4H-SiC, K replacing C (KC), 2b site, CN = 4 (Si), d_avg = 1.88 Å | hybrid DFT (HSE06) | shortest K–Si bond length, q = +5 2.56 angstrom | distance of the K atom from the lattice site, charge +5 0.05 angstrom | shortest K–Si bond length, q = +4 2.58 angstrom | distance of the K atom from the lattice site, charge +4 0.03 angstrom | shortest K–Si bond length, q = +3 2.60 angstrom | distance of the K atom from the lattice site, charge +3 0.09 angstrom
zinc-blende GeSi, K replacing Ge (KGe) | hybrid DFT (HSE06) (remark: this charge state isn't settled) | shortest K–Si bond length, q = -2 2.77 angstrom | distance of the K atom from the lattice site, charge -2 1.36 angstrom
GeSi3 (P-4m2), K on Ge's site, an ordered alloy | DFT (r2SCAN) | shortest K–Si bond length, q = 0 2.92 angstrom | distance of the K atom from the lattice site, charge 0 1.10 angstrom